amorphous SiO2 between Mo(110) electrodes with 1.8 more O per nm², added Cl atom (bonded to 3 Mo at 2.44 to 2.62 Å; 2.0 Å into the amorphous SiO2 from the electrode's outer plane) at Cl on O's site (2.0 Å into the amorphous SiO2 from the electrode's outer plane) in a stack by r2SCAN (remark: one small model of the interface; the stack has a lower, rebuilt form; includes a wider rearrangement of the stack; atoms move off their sites) -> ground-state Bader charge of Cl -0.60 e, number of extra electrons on the core-ionised atom in bands within approximately 1 eV of the Fermi level -0.01
2×1-reconstructed Si(100) slab with both atoms of every dimer singly Cl-terminated, surface Cl atom (bonded to In of the adsorbate; 2.6 Å above the adsorbate-free surface's top heavy atom) beside reacted InMe3 (split into C2H6ClIn (with Cl from the slab, with no bond to the surface) and CH3 (on Si)), 0.85 nm⁻² coverage by r²SCAN on r²SCAN+rVV10 geometries (remark: other products may be lower) -> ground-state Bader charge of Cl -0.66 e, atoms-in-molecules (AIM) charge on Cl with the core vacancy present and its charge counted 0.07 e
clean Ir(111), Cl atom (bonded to 3 Ir of the surface) of adsorbed atomic Cl, 0.98 nm⁻² coverage by r²SCAN on r²SCAN+rVV10 geometries -> ground-state Bader charge of Cl -0.35 e, atoms-in-molecules (AIM) charge on Cl with the core vacancy present and its charge counted 0.01 e, gain in QTAIM electron population of the adsorbate due to the core hole (exaggerates the charge transfer) 0.64
O-covered Mo(110) (0.50 ML, threefold sites, 2×1), Cl atom (bonded to 3 Mo of the surface) of reacted SiH2Cl2 (split into ClH2Si (on O) and Cl (on Mo)), 0.89 nm⁻² coverage by r²SCAN on r²SCAN+rVV10 geometries (remark: other products may be lower) -> ground-state Bader charge of Cl -0.57 e, atoms-in-molecules (AIM) charge on Cl with the core vacancy present and its charge counted -0.05 e, gain in QTAIM electron population of the adsorbate due to the core hole (exaggerates the charge transfer) 0.49
Si0.5Ge0.5(100)-(2×1), with one H on each dimer atom, Cl atom (bonded to Si of the surface) of reacted Cl2 (split into Cl (on Ge) and Cl (on Si)), coverage 0.82 per nm² by r²SCAN on r²SCAN+rVV10 geometries (remark: one random arrangement of the alloy; other products may be lower) -> ground-state Bader charge of Cl -0.77 e, atoms-in-molecules (AIM) charge on Cl with the core vacancy present and its charge counted -0.02 e, gain in QTAIM electron population of the adsorbate due to the core hole (exaggerates the charge transfer) 0.23
bare AlN(10-10), Cl atom (in ClMoO2; bonded to Mo, and to Al of the surface) of reacted MoO2Cl2 (split into ClMoO2 (on Al and N) and Cl (on Al)), coverage 1.08 per nm² by r²SCAN on r²SCAN+rVV10 geometries (remark: other products may be lower) -> ground-state Bader charge of Cl -0.74 e, atoms-in-molecules (AIM) charge on Cl with the core vacancy present and its charge counted 0.00 e, gain in QTAIM electron population of the adsorbate due to the core hole (exaggerates the charge transfer) 0.26
bare (0001) face of beta-Si3N4, Cl atom (bonded to Si of the surface) of reacted HCl (split into Cl (on Si) and H (on N)), 0.67 nm⁻² coverage by r²SCAN on r²SCAN+rVV10 geometries (remark: the surface is metastable, as it has a lower form; other products may be lower) -> ground-state Bader charge of Cl -0.75 e, atoms-in-molecules (AIM) charge on Cl with the core vacancy present and its charge counted 0.03 e, gain in QTAIM electron population of the adsorbate due to the core hole (exaggerates the charge transfer) 0.22
bare NiAl (110) substrate, Cl atom (bonded to Mo) of intact adsorbed MoOCl4, 1.08 nm⁻² coverage by r²SCAN on r²SCAN+rVV10 geometries (remark: may be in another magnetic state; at best metastable, as a reacted form is lower; a charge-transfer final state, so the main line may lie higher) -> atoms-in-molecules (AIM) charge on Cl with the core vacancy present and its charge counted 0.02 e, gain in QTAIM electron population of the adsorbate due to the core hole (exaggerates the charge transfer) 0.86